Computed values

bixbyite gadolinium sesquioxide, point defect P_O, substitution level 1/24 by HSE06 → ΔE_sub 6.79 eV
V2CrW in Imm2 by RPA@r2SCAN → mixing enthalpy with respect to Immm V3W and Immm Cr3W -27.58 meV per atom